DFT results

r2SCAN predicts that Nb₂V₄W₃ in P3̄m1 has a DOS(E_F) of 1.16 per eV per atom.
r2SCAN predicts that NbNi3P2 in Pm has a DOS(E_F) of 0.34 per eV per atom.
r2SCAN gives CeCo₂GeN in Cmcm a DOS(E_F) of 0.62 per eV per atom.
r2SCAN gives CaMg₃In₄ in P4/mmm a DOS(E_F) of 0.35 per eV per atom.
r2SCAN predicts that TiFeCo₂Ir₂Al₂ in P4̄m2 has a DOS(E_F) of 0.19 per eV per atom.
r2SCAN gives Sr2NiPt3Si4 in P-4m2 a DOS(E_F) of 0.46 per eV per atom.
r2SCAN+U gives Cu₃Ni₄NbO₁₂ in Im3̄ a DOS(E_F) of 0.20 per eV per atom.
r2SCAN predicts that HfZrCu in Cmcm has a DOS(E_F) of 0.49 per eV per atom.
r2SCAN predicts that ScZr2Pd9 in P4/mmm has a DOS(E_F) of 0.11 per eV per atom.
r2SCAN gives Rh2ZrIn in I4/mmm a DOS(E_F) of 0.30 per eV per atom.
r2SCAN gives Hf₄AlC₂P in P6̄m2 a DOS(E_F) of 0.37 per eV per atom.
r2SCAN gives Y₃MgAu₂ in P4/mmm a DOS(E_F) of 0.67 per eV per atom.
r2SCAN gives Nb10Si3B3 in Fmm2 a DOS(E_F) of 0.24 per eV per atom.
r2SCAN gives Ni₂IrPd in P4/mmm a DOS(E_F) of 0.82 per eV per atom.
r2SCAN gives LaCu₂In in Fm3̄m a DOS(E_F) of 0.35 per eV per atom.
r2SCAN gives Sr2Ag3Zn2 in C2/m a DOS(E_F) of 0.48 per eV per atom.
r2SCAN gives MoCrB₂ in I4₁md a DOS(E_F) of 0.48 per eV per atom.
r2SCAN gives Hf2TiC3 in P-3m1 a DOS(E_F) of 0.13 per eV per atom.
r2SCAN predicts that Hf₃Fe₄As₄ in Pm has a DOS(E_F) of 0.27 per eV per atom.
r2SCAN predicts that ZrRh in Cmcm has a DOS(E_F) of 0.70 per eV per atom.
r2SCAN predicts that Hf₃Zn₃N in Fd3̄m has a DOS(E_F) of 0.46 per eV per atom.
r2SCAN predicts that CaHg₄F₁₂ in I4/mmm has a DOS(E_F) of 0.31 per eV per atom.
r2SCAN+rVV10 gives TlGeVTe₃ in P2₁/m a DOS(E_F) of 0.11 per eV per atom.
r2SCAN predicts that Sc₆Zn₅Ga in Cmmm has a DOS(E_F) of 0.75 per eV per atom.